Simulation summary

formula, space group, method, remark, formation energy [eV per atom]
tetragonal LaCuAl2Ga, I4mm, PBEsol, -, -0.56
monoclinic Be2Si2P3Bi, C2, WC, doubtful: it includes the strain energy of another functional's geometry, -0.15